Computed values

r2SCAN+rVV10 run on hexagonal CaSHBr (P63mc) finished: E_form = -1.52 eV/atom
r2SCAN meta-GGA run on orthorhombic Rh48W15Ti (Fmm2) finished: E_form = -0.31 eV/atom
HSE06 hybrid DFT run on Ba24W6TcSbO48 (Fm-3m), no spin finished: E_form = -2.53 eV/atom
r2SCAN+rVV10 run on MgCdGa (Pnma) finished: E_form = -0.07 eV/atom
r2SCAN+rVV10 run on cubic sodium hexafluorophosphate (NaPF6) (Fm-3m) finished: E_form = -2.98 eV/atom
rev-vdW-DF2 run on monoclinic AgSbTe (C2/m) finished: E_form = 0.07 eV/atom
r2SCAN meta-GGA run on cubic Co21Mn2B6 (Fm-3m) finished: E_form = -0.11 eV/atom
GGA-PBEsol run on cubic CrLa31 (Pm-3m) finished: E_form = 0.05 eV/atom
r2SCAN meta-GGA run on monoclinic Nb36PdSr5O96 (Pm) finished: E_form = -2.91 eV/atom
r2SCAN meta-GGA run on orthorhombic SnZn10Rh18B8 (Amm2), treated as non-magnetic finished: E_form = -0.47 eV/atom
r2SCAN+rVV10 run on monoclinic SnPdAs (P21/c) finished: E_form = -0.36 eV/atom
DFT-LDA run on hexagonal Zr3Sc (P63/mmc) finished: E_form = -0.02 eV/atom
HSE06+D3 run on BiGeTe3 (P-31m) finished: E_form = -0.17 eV/atom
rev-vdW-DF2 run on rhombohedral InGeTe (R-3m) finished: E_form = -0.16 eV/atom
r2SCAN meta-GGA run on monoclinic MoBe15O16 (Cm) finished: E_form = -2.69 eV/atom
HSEsol run on PbMg8Be7Te16 (I-4) finished: E_form = -0.68 eV/atom